{"formula": "monoclinic Th3Se3H3IBr2", "sg": "Cm", "xc": "r²SCAN+D3(BJ)", "remark": "without LO-TO splitting", "top zone-centre optical mode [1/cm]": 1114}